First-principles data

BEEF-vdW gives Cu5PO4Te [P4/nmm] a volume of 14.0 Å3/atom.
SevenNet-0 (machine-learned potential) gives Cd2Bi2O7 [C2/m] a frequency of the lowest Γ-point optical mode (negative values denote imaginary frequencies) of -41.49 cm^-1.